* Co₅Nb₄As₅ in I-4, #82: r2SCAN conduction-band effective mass parallel to the ab plane 2.1 m_e, c-axis electron effective mass 2.1 m_e
* Ta6Nb5 in C2/m: r2SCAN interband part of Im ε(ω) at a photon energy of 3 eV 18, interband part of Im ε(ω) at a photon energy of 5 eV 20
* SnPt₂O₆ in C2/m, #12: r²SCAN+rVV10 in-plane conduction-band effective mass 1.0 m_e, density of states effective mass for electrons 1.7 m_e, conduction band effective density of states Nc at room temperature 5.5e+19 cm^-3, energy separation to the next conduction band 0.07 eV, effective mass of holes 2.5 m_e, effective hole mass in the layer plane 1.8 m_e
* NaKGeO₃ in Pna2₁, #33: r2SCAN Na NQCC (absolute value) 1.60 MHz, highest nuclear quadrupole resonance frequency of sodium 0.868 MHz, principal component of the electric field gradient at the germanium site -12.3 ×10²¹ V/m², asymmetry parameter of the electric field gradient at Ge 0.83, Ge NQCC (absolute value) 58.5 MHz, highest nuclear quadrupole resonance frequency of germanium 9.19 MHz
* KCo2S2 in I4/mmm: r2SCAN unscreened Drude plasma energy 2.07 eV, smallest principal Drude plasma energy ħω_p 0.03 eV, energy of the lowest plasmon mode 0.70 eV, onset of interband transitions 0.74 eV, optical transparency window width ΔE above the plasmon 0.04 eV, solar absorptivity of the opaque material 73 %
* HfTi2Ni3PdAs4 in Pm: r2SCAN partial DOS of Hf 5d states at EF per eV and Hf atom 0.26, partial DOS of Ti 3d states at EF per eV and Ti atom 0.49, partial DOS of Ni 3d states at EF per eV and Ni atom 0.20, partial DOS of Pd 4d states at EF per eV and Pd atom 0.072, partial DOS of As 4s states at EF per eV and As atom 0.006, partial DOS of As 4p states at EF per eV and As atom 0.064
* Al₂Pt₂Pd in P4/mbm, #127: r2SCAN (remark: elastically unstable) C11 119 GPa, C12 341 GPa, C13 101 GPa, C33 405 GPa, C44 50.3 GPa, C66 61.3 GPa
* CaRh6Ge3Sb in P-6m2: r2SCAN nearest-neighbour bond length d(Rh–Ge) 2.47 Å, nearest-neighbour bond length d(Rh–Sb) 2.59 Å, nearest-neighbour bond length d(Ca–Rh) 3.10 Å
* Ti3Se3S in P63/m: r2SCAN principal component of the electric field gradient at the titanium site 2.87 ×10²¹ V/m², asymmetry parameter of the electric field gradient at Ti 0.88, Ti NQCC (absolute value) 17.2 MHz, highest nuclear quadrupole resonance frequency of titanium 3.37 MHz, principal component of the electric field gradient at the selenium site 3.92 ×10²¹ V/m², asymmetry parameter of the electric field gradient at Se 0.61
* Ga₂RuSc₆ in P-62m, #189: r2SCAN bulk modulus 80 GPa
* Ga₂Cu₄Mg₃ in C2/m, #12: r2SCAN interband part of Im ε(ω) at a photon energy of 3 eV 11, interband part of Im ε(ω) at a photon energy of 5 eV 4.6
* AlTlGeO₄ in P31c, #159: HSE06 theoretical Eg 5.24 eV
* C₁₀H₁₀N₂O₇S₂Zn₂ in C2/c, #15: r²SCAN with spin–orbit coupling band gap Eg including spin-orbit coupling (r2SCAN) 2.35 eV
* Pa2O3Br4 in C2/m: r²SCAN with spin–orbit coupling spin splitting of the valence band 0.00 meV, α (VB spin splitting) 0.00 eV Å, conduction-band spin splitting Δc 0.00 meV, CB spin-splitting coefficient α 0.00 eV Å
* Ac₂CeNa₃Se₆ in C2/m, #12: r²SCAN+rVV10 nearest-neighbour bond length d(Ce–Se) 3.00 Å, nearest-neighbour bond length d(Na–Se) 3.03 Å, nearest-neighbour bond length d(Ac–Se) 3.08 Å
* Ga₄Ni₃Sr₃ in R3m, #160: r2SCAN enthalpy of formation -0.47 eV/atom